Within r2SCAN+rVV10, one Pt atom on free-standing pristine monolayer GaSe (where it lands) is found to have a Pt Bader charge of -0.45 e, a μ_Pt (Hirshfeld) of 0.00 μB, a total spin moment M_tot of 0 μB, a d_min(Pt–Ga) of 2.32 Å and a d_min(Pt–Se) of 2.41 Å.